crystal & system & theory & remark & Mo-Cl bond length in the transition state (breaking bond) [angstrom] & q_Bader(ads) at the TS [e] & ZPE difference between transition state and initial state [eV] \\
\hline
bond-breaking step MoOCl₄* → MoOCl₃* + chlorine adatom on molybdenum (321) with a preadsorbed CH₃ density of 7.2 nm⁻² & periodic surface cell of 1.11 square nanometres & rev-vdW-DF2 & the saddle has no imaginary mode on a rigid slab; the layer rearranges into a higher form than its reference, and a lower one may exist; the search may have missed a lower arrangement of the layer & 2.95 & -2.28 & -0.02 \\